compound & space group & theory & σ_abs/V for a small spherical nanoparticle in water at λ = 400–700 nm [μm²/μm³] & σ_abs/V for a small spherical nanoparticle in water at λ = 700–1350 nm [μm²/μm³] \\
\hline
orthorhombic NdPdGe2 & Cmcm, no. 63 & DFT-r2SCAN & 17 & 6.2 \\